Computed values

formula	case	functional	remark	result
amorphous AlN	reaction Al-N + H2 → Al-H + H-N of one molecule with one Al-N bond, at one 2.06 Å bond picked as typical, with the attacked Al bonded to 4 N, and the leaving N to 5 Al at angles of 90°, 96°, 110° and 154° to the bond, in the product	r2SCAN+rVV10	a learned potential made the glass; other bonds change too; the molecule falls apart with no barrier	distance from the attacked Al to the leaving N 3.08 Å; distance from the attacked Al to the molecule's attacking H 1.66 Å; distance from the molecule's attacking H to the transferred H 1.69 Å; distance from the leaving N to the transferred H 1.02 Å
glassy Al3O3N	reaction Al-N + H2O → Al-OH + H-N of one molecule with one Al-N bond, at one 1.87 Å bond picked for a low transition state, with the attacked Al bonded to 3 O and 1 N, and the leaving N to 4 Al at angles of 87°, 116° and 129° to the bond, with the molecule beside it, before it reacts	r2SCAN+rVV10	a learned potential made the glass; other bonds change too	distance from the attacked Al to the leaving N 1.89 Å; distance from the attacked Al to the molecule's O 2.64 Å; distance from the molecule's O to the transferred H 1.04 Å; distance from the leaving N to the transferred H 3.61 Å